Computed values

* Dy2O3 in Ia-3, interstitial Ti: r2SCAN with HSE06 band edges (remark: a lower state may be missing) highest thermodynamically stable charge state 4 e, lowest thermodynamically stable charge state 0.00 e
* orthorhombic Sb2Se3, interstitial Zn (Zn_i): DFT-HSE06 (remark: a further charge may be stable; a lower state may be missing; this method missed its lab check) highest thermodynamically stable charge state 2 e, lowest thermodynamically stable charge state 0.00 e
* Mg3CdTe4 in P-43m, substitutional Ti impurity at the Cd site (Ti_Cd), ordered alloy: DFT-HSE06 (remark: a charge may not be stable; this method missed its lab check) highest thermodynamically stable charge state 2 e
* GaAlSb2 in P-4m2, As on Al's site, an ordered alloy: DD-RSH-CAM (remark: a charge may not be stable) highest thermodynamically stable charge state 2 e